Formula	Case	Functional	Remark	Preferred charge state for a Fermi level at the valence band top of amorphous InGa<sub>3</sub>Zn<sub>2</sub>O<sub>8</sub> [e]	q at E<sub>F</sub> = E<sub>CBM</sub> of amorphous InGa<sub>3</sub>Zn<sub>2</sub>O<sub>8</sub> [e]
an O vacancy with added N near the interface of amorphous HfO2 on amorphous InGa3Zn2O8	0.7 Å into the amorphous InGa3Zn2O8 from interface 1	HISS	one site in one model; shallow levels aren't counted; includes a wider rearrangement of the stack	4	-1